Bi_1 on Al(100)
functional: r2SCAN+rVV10
nearest-neighbor Al distance at the saddle point of the minimum-barrier hop: 2.68 Å
adatom z coordinate at the saddle point of the easiest hop, with the clean surface's topmost atom at z = 0: 2.07 Å
abs(μ_spin) on the adatom (Hirshfeld, easiest-hop saddle): 0.00 μB